According to r²SCAN, Y₃RhPt₂ZnSn₂ (No. 38) has an interband ε2 (3 eV) of 16 and an interband ε2 (5 eV) of 8.5.
According to r²SCAN, Pb₂(BO₃)F (No. 176) has a computed least direct gap of 3.78 eV and a computed band gap with spin-orbit coupling of 3.55 eV.
According to r2SCAN+rVV10, K5NpS6 (C2/m) has a hole mass (at 9° from c) of 2.8 m_e, a hole mass (at 9° from the normal to the bc plane) of 4.8 m_e and a hole mass (along b) of 16 m_e.
According to r²SCAN, YRh₆In₅ (No. 65) has a volume of 16.9 Å³/atom.
According to r²SCAN, Sc2Ni3Al (P63/mmc) has an interband ε2 (0.5 eV) of 50, an interband ε2 (0.75 eV) of 45, an interband ε2 (1 eV) of 34, an interband ε2 (1.25 eV) of 38, an interband ε2 (1.5 eV) of 28 and an interband ε2 (2 eV) of 24.
According to r²SCAN, CaRuF₅ (No. 14) has a quadrupole coupling size (Ru) of 208 MHz and a highest NQR line (Ru) of 62.1 MHz.
At the r2SCAN+U level, PbCdNiF6 (P-31c) shows a hole mass (in the ab plane) of 5.4 m_e and a hole mass (along c) of 2.8 m_e.
According to r²SCAN, Ba₂SrCaAg (No. 123) has a volume of 51.7 Å³/atom.
According to r²SCAN, YSc₂Pd₃ (No. 123) has a nearest neighbours (Sc–Pd) of 2.82 Å and a nearest neighbours (Y–Pd) of 3.06 Å.
According to r²SCAN, GaSi₃C₃N (No. 6) has an elastic constant (C44) of 180 GPa, an elastic constant (C55) of 146 GPa, an elastic constant (C66) of 146 GPa, an elastic constant (C15) of 2.1 GPa, an elastic constant (C25) of -2.0 GPa and an elastic constant (C35) of 4.0 GPa.
According to r2SCAN+rVV10, Tl₃Y₂BiSe₆ (No. 12) has a hole mass (at 5° from the normal to the ab plane) of 0.24 m_e, a hole mass (at 5° from a) of 0.48 m_e and a hole mass (along b) of 0.52 m_e.
At the r²SCAN level, Fe₆GaGe (No. 123) shows a magnetisation of 1.81 T and a spin polarisation at Fermi level of -35 %.
At the r²SCAN level, Mg₂Ir₅GaB₂ (No. 127) shows a resistivity times mean free path along worst axis of 22.2 ×10⁻¹⁶ Ω m².
At the r2SCAN+U+rVV10 level, Rb₃HgMn₂Cl₉ (No. 164) shows a magnetic moment of 0.00 μB/atom.
At the r2SCAN+U level, Rb5Pu2F12 (C2/m) shows a volume of 19.9 Å³/atom.
According to r2SCAN+U, Na₂Ce₃Br₈ (No. 1) has an electron mass (at 7° from the normal to the bc plane) of 29 m_e.